HSE06 run on Hf-Nb-Zn compound Hf₄NbZn₅ (space group P4/mmm), (101) facet, film thickness 13.0 Å (remark: doubtful: it includes the strain energy of another functional's geometry) finished: surface energy = 1.99 J/m2
SCAN+rVV10 run on Sc₆Te₂Se (space group C2/m), (010) facet, film thickness 7.6 Å (remark: doubtful: it includes the strain energy of another functional's geometry) finished: surface energy = 1.29 J/m2
HSE06 run on Y3Ni2CuAl3, (10-10) film, about 12 Å thick (on the ordered crystal's own axes), with Sc for the outermost Y finished: density of states within about 0.2 eV of the Fermi level = 0.622 states/eV per atom
HSE06 run on NiAs-type MgTe, Re_{Mg}, 1 in every 18 substituted (remark: doubtful: it includes the strain energy of another functional's geometry) finished: substitution energy = 4.50 eV
HISS+SOC run on Cs₄ZnAs₂ (cesium zinc arsenide) (space group R3̄m) finished: theoretical band gap = 1.42 eV
r2SCAN+D3(BJ)-ATM+SOC run on LiBa2AgP2 (space group P-6m2), (11-20) surface, 6.7 Å film finished: electron affinity = 2.02 eV
LDA run on Nb-Cu compound NbCu₂ (space group I4/mmm), (100) facet, film thickness 4.1 Å (remark: doubtful: it includes the strain energy of another functional's geometry) finished: surface energy = 2.44 J/m2
PBEsol run on perovskite FeCaO₃ (space group Pnma), (100) facet, film thickness 7.9 Å finished: work function = 5.52 eV
LDA run on Ga2Al2As3Sb (space group Cmm2), Ge substituting for As (site 1 of 2), 1 in 12 (remark: doubtful: it includes the strain energy of another functional's geometry) finished: substitution energy = 1.22 eV
HSE06 run on Mg-La-Y compound Mg₅LaY₂ (space group I4/mmm), (100) facet, film thickness 5.3 Å (remark: doubtful: it includes the strain energy of another functional's geometry) finished: surface energy = 0.91 J/m2
r2SCAN+SOC run on nine-layer rhombohedral RuBaO₃, Zn_{Ru} (site 2 of 2), 1 in every 6 substituted (remark: doubtful: it includes the strain energy of another functional's geometry) finished: substitution energy = 0.00 eV
HSE06 run on AgAlTe₂ (silver aluminum telluride) (space group Pmn2₁) finished: theoretical band gap = 0.66 eV [observed: AgAlTe2 (I-42d): band gap 2.27 eV]
r2SCAN-L run on Co-Rh-Ni-Cu compound CoRhNi₆Cu₆ (space group Pm) finished: density of states within about 0.4 eV of the Fermi level = 0.923 states/eV per atom, spin polarisation near the Fermi level = -52.82 %, largest spin moment on one atom = 1.635 μB
HSE06 run on MgRhSb (magnesium rhodium antimonide) (space group F4̄3m), (110) facet, film thickness 8.7 Å finished: theoretical band gap = 0.00 eV
rVV10 run on W₃TaS₇Se (space group Pm), Cl_{S} (site 5 of 7), 1 in every 28 substituted finished: substitution energy = -0.23 eV
PBEsol run on V3AlC2 (space group P63/mmc) finished: density of states within about 0.4 eV of the Fermi level = 0.499 states/eV per atom
PBEsol run on In₄S₃Se₃ (space group Cm), neutral V_{In} (site 4 of 4), pure-element reservoirs, 30-atom supercell finished: formation energy = 3.22 eV
PBEsol run on MnCoPtAl (space group F-43m), neutral Al-on-Mn antisite, 32-atom cell finished: density of states within about 0.4 eV of the Fermi level = 0.348 states/eV per atom, spin polarisation near the Fermi level = 24.08 %, net spin moment of the cell = 36 μB, largest spin moment on one atom = 3.320 μB
OFR2 run on La-Pd-In-Al compound La₂Pd₄InAl (space group P3̄m1), Cd_{In}, 1 in every 4 substituted (remark: doubtful: it includes the strain energy of another functional's geometry) finished: substitution energy = 0.45 eV
LDA run on LaAuSi (lanthanum gold silicide) (space group P6₃/mmc) finished: density of states within about 0.4 eV of the Fermi level = 0.600 states/eV per atom
MACE-MPA-0 (machine-learned potential) run on LaPd2Au (space group Pmma) finished: bulk modulus = 92 GPa
PET-MAD-S 1.6 (machine-learned potential) run on Sr-Au-Bi compound Sr₂Au₂Bi (space group P4/mbm) finished: formation energy = -0.84 eV/atom
r²SCAN run on Ba2SrPd (space group Immm), (010) surface, 12.1 Å film finished: work function = 2.27 eV
optPBE-vdW run on Ti6CoCu5 (space group Cmm2), (010) surface, 6.5 Å film finished: density of states within about 0.2 eV of the Fermi level = 0.880 states/eV per atom